Simulation summary

crystal & symmetry & functional & result \\
\hline
Mg$_{3}$Ir$_{4}$Sn & No. 47 & DFT-r2SCAN & crystallographic density D$_{x}$ 13.08 g/cm3; decomposition energy ΔE$_{d}$ (compound minus competing phases) 49 meV per atom; E$_{coh}$ per atom 4.98 eV/atom; DOS at the Fermi level 0.28 per eV per atom \\
CdSbO$_{2}$F & No. 11 & r2SCAN+rVV10 & crystallographic density D$_{x}$ 6.21 g/cm3; decomposition energy ΔE$_{d}$ (compound minus competing phases) 8 meV per atom; E$_{coh}$ per atom 3.87 eV/atom \\
Co$_{4}$Pt & No. 11 & r2SCAN+rVV10 & crystallographic density D$_{x}$ 12.32 g/cm3; decomposition energy ΔE$_{d}$ (compound minus competing phases) 36 meV per atom; E$_{coh}$ per atom 5.27 eV/atom; DOS at the Fermi level 0.71 per eV per atom \\
Sc$_{2}$OsGa & No. 123 & DFT-r2SCAN & crystallographic density D$_{x}$ 8.27 g/cm3; decomposition energy ΔE$_{d}$ (compound minus competing phases) -31 meV per atom; E$_{coh}$ per atom 5.40 eV/atom; DOS at the Fermi level 0.33 per eV per atom \\
ordered SbTe$_{0.5}$Se$_{2.5}$ & No. 63 & r2SCAN+rVV10 & crystallographic density D$_{x}$ 5.01 g/cm3; decomposition energy ΔE$_{d}$ (compound minus competing phases) 125 meV per atom; E$_{coh}$ per atom 2.76 eV/atom; DOS at the Fermi level 0.16 per eV per atom \\
Na$_{24}$Er$_{7}$GaBr$_{48}$ & No. 2 & r2SCAN+rVV10 & crystallographic density D$_{x}$ 4.16 g/cm3; decomposition energy ΔE$_{d}$ (compound minus competing phases) 16 meV per atom \\
Cs$_{2}$PbTe$_{3}$ & No. 12 & r2SCAN+rVV10 & crystallographic density D$_{x}$ 5.18 g/cm3; decomposition energy ΔE$_{d}$ (compound minus competing phases) 126 meV per atom; E$_{coh}$ per atom 2.80 eV/atom \\
V$_{7}$Os & No. 139 & DFT-r2SCAN & crystallographic density D$_{x}$ 8.58 g/cm3; decomposition energy ΔE$_{d}$ (compound minus competing phases) -4 meV per atom; E$_{coh}$ per atom 5.33 eV/atom; DOS at the Fermi level 1.02 per eV per atom \\